Simulation summary

zinc-blende Si₀.₅Ge₀.₅, interstitial boron (Bᵢ) diffusion, an ordered alloy, path: the lowest for long-range travel, charge +1 by DFT (r2SCAN) (remark: a rival form or path lies close; not checked against measurements) → migration barrier at a hydrostatic volume change of -1.5% 0.646 eV, migration barrier at a hydrostatic volume change of +1.5% 0.721 eV, migration barrier at -2% biaxial strain in the (001) plane in the most favourable orientation 0.719 eV, migration barrier at +2% biaxial strain in the (001) plane in the most favourable orientation 0.792 eV, migration barrier at -1% strain under uniaxial stress along [110] in the most favourable orientation 0.695 eV, migration barrier at +1% strain under uniaxial stress along [110] in the most favourable orientation 0.640 eV
ferroelectric orthorhombic HfO₂, interstitial silicon (Siᵢ) diffusion, path: the lowest for long-range travel along one line, charge +4 by DFT (r2SCAN) (remark: a rival form or path lies close; not checked against measurements) → migration barrier at a hydrostatic volume change of -1.5% 1.790 eV, migration barrier at a hydrostatic volume change of +1.5% 1.912 eV, migration barrier at -2% biaxial strain in the (001) plane 1.553 eV, migration barrier at +2% biaxial strain in the (001) plane 2.218 eV, migration barrier at -1% strain under uniaxial stress along [100] 1.764 eV, migration barrier at +1% strain under uniaxial stress along [100] 1.954 eV
θ-Al₂O₃ (space group C2/m, #12), diffusion of the F_{O}-Vac_{O} complex, path: the lowest for long-range travel along one line, charge +1 by DFT (r2SCAN) (remark: a rival form or path lies close; a doubtful electronic state; not checked against measurements) → migration barrier at a hydrostatic volume change of -1.5% 3.531 eV, migration barrier at a hydrostatic volume change of +1.5% 3.416 eV, migration barrier at -2% biaxial strain in the (001) plane 3.567 eV, migration barrier at +2% biaxial strain in the (001) plane 3.258 eV, migration barrier at -1% strain under uniaxial stress along [100] 3.438 eV, migration barrier at +1% strain under uniaxial stress along [100] 3.497 eV
AlN, diffusion of the Ca_{Al}-Vac_{Al} complex, path: the lowest for long-range travel within one plane, charge -4 by DFT (r2SCAN) (remark: the pair may not be bound; not checked against measurements) → migration barrier at a hydrostatic volume change of -1.5% 2.621 eV, migration barrier at a hydrostatic volume change of +1.5% 2.674 eV, migration barrier at -2% biaxial strain in the (001) plane 2.543 eV, migration barrier at +2% biaxial strain in the (001) plane 2.795 eV, migration barrier at -1% strain under uniaxial stress along [100] in the most favourable orientation 2.520 eV, migration barrier at +1% strain under uniaxial stress along [100] in the most favourable orientation 2.588 eV
TiN, diffusion of the Zr_{Ti}-Vac_{Ti} complex, path: the lowest for long-range travel by DFT-PBEsol (remark: a rival form or path lies close; not checked against measurements) → migration barrier at a hydrostatic volume change of -1.5% 4.698 eV, migration barrier at a hydrostatic volume change of +1.5% 4.483 eV, migration barrier at -2% biaxial strain in the (001) plane in the most favourable orientation 4.506 eV, migration barrier at +2% biaxial strain in the (001) plane in the most favourable orientation 3.949 eV, migration barrier at -1% strain under uniaxial stress along [100] in the most favourable orientation 4.457 eV, migration barrier at +1% strain under uniaxial stress along [100] in the most favourable orientation 4.448 eV
monoclinic ZrO₂, interstitial hydrogen (Hᵢ) diffusion, path: the lowest for long-range travel within one plane, charge +1 by DFT (r2SCAN) (remark: a rival form or path lies close; not checked against measurements) → migration barrier at a hydrostatic volume change of -1.5% 0.509 eV, migration barrier at a hydrostatic volume change of +1.5% 0.458 eV, migration barrier at -2% biaxial strain in the (001) plane 0.461 eV, migration barrier at +2% biaxial strain in the (001) plane 0.473 eV, migration barrier at -1% strain under uniaxial stress along [100] 0.483 eV, migration barrier at +1% strain under uniaxial stress along [100] 0.483 eV
rutile GeO2 (space group P42/mnm), Ti migration by the vacancy mechanism, path: the lowest for long-range travel along one line, on Ge's site, paired with a vacancy of Ge, charge -4 by DFT (r2SCAN) (remark: a rival form or path lies close; not checked against measurements) → migration barrier at a hydrostatic volume change of -1.5% 3.597 eV, migration barrier at a hydrostatic volume change of +1.5% 3.473 eV, migration barrier at -2% biaxial strain in the (001) plane 3.567 eV, migration barrier at +2% biaxial strain in the (001) plane 3.399 eV, migration barrier at -1% strain under uniaxial stress along [100] in the most favourable orientation 3.433 eV, migration barrier at +1% strain under uniaxial stress along [100] in the most favourable orientation 3.418 eV
alpha-quartz SiO₂, interstitial iron (Feᵢ) diffusion, path: the lowest for long-range travel along one line, charge +2 by DFT (r2SCAN) (remark: the supercell may bias an open shell's anisotropy; not checked against measurements) → migration barrier at a hydrostatic volume change of -1.5% 0.077 eV, migration barrier at a hydrostatic volume change of +1.5% 0.073 eV, migration barrier at -2% biaxial strain in the (001) plane 0.066 eV, migration barrier at +2% biaxial strain in the (001) plane 0.083 eV, migration barrier at -1% strain under uniaxial stress along [100] in the most favourable orientation 0.096 eV, migration barrier at +1% strain under uniaxial stress along [100] in the most favourable orientation 0.074 eV
4H-SiC, interstitial phosphorus (Pᵢ) diffusion, path: the lowest for long-range travel within one plane, charge -1 by DFT (r2SCAN) (remark: a rival form or path lies close; not checked against measurements) → migration barrier at a hydrostatic volume change of -1.5% 1.185 eV, migration barrier at a hydrostatic volume change of +1.5% 1.351 eV, migration barrier at -2% biaxial strain in the (001) plane 0.915 eV, migration barrier at +2% biaxial strain in the (001) plane 1.576 eV, migration barrier at -1% strain under uniaxial stress along [100] in the most favourable orientation 1.150 eV, migration barrier at +1% strain under uniaxial stress along [100] in the most favourable orientation 1.283 eV
bixbyite In₂O₃ (space group Ia-3, #206), interstitial helium (Heᵢ) diffusion, path: the lowest for long-range travel, charge 0 by DFT (r2SCAN) (remark: not checked against measurements) → migration barrier at a hydrostatic volume change of -1.5% 1.002 eV, migration barrier at a hydrostatic volume change of +1.5% 0.924 eV, migration barrier at -2% biaxial strain in the (001) plane in the most favourable orientation 0.983 eV, migration barrier at +2% biaxial strain in the (001) plane in the most favourable orientation 0.876 eV, migration barrier at -1% strain under uniaxial stress along [110] in the most favourable orientation 0.956 eV, migration barrier at +1% strain under uniaxial stress along [110] in the most favourable orientation 0.934 eV